Simulation summary

r²SCAN run on CaY2S3 (P-3m1) finished: spectral width of the transparent region above the lowest plasmon frequency = 1.23 eV, hyperbolic bandwidth = 0.68 eV, chroma √(a*² + b*²) = 51, CIELAB L* = 81, a* (+ red, − green) = -1, b* color value (+ yellow, − blue) = 51